compound, symmetry, experiment, theory, enthalpy of formation [eV/atom]
1T-vanadium diselenide, -, -, vdW-DF-cx, -0.72
cubic potassium tetracyanomercurate (K2Hg(CN)4), "Fd-3m, No. 227", formation enthalpy -32.2 kJ/mol, RPBE, 0.04